Calculated properties

Crystal; Space group; Functional; Remark; net magnetization [μ_B/atom]
SmAg2Ge2; I4/mmm; DFT (r2SCAN); 4f moments left out; 0.00
rhombohedral ZrLa₄N₄; No. 166; optB86b-vdW; -; 0.00
tetragonal ZnRh₂W; No. 123; DFT (r2SCAN); -; 0.00
monoclinic Bi₂WO₆ (BWO); No. 12; r²SCAN+rVV10; -; 0.00